First-principles data

formula & system & theory & nearest-neighbour Zr–O distance, charge state +2 [Å] & distance of the Zr atom from the lattice site, charge +2 [Å] & nearest-neighbour Zr–O distance, charge state +1 [Å] & distance of the Zr atom from the lattice site, charge +1 [Å] \\
\hline
rhombohedral barium titanate & Zr on the Ba site & HSE06 & 2.03 & 0.86 & 2.04 & 0.84 \\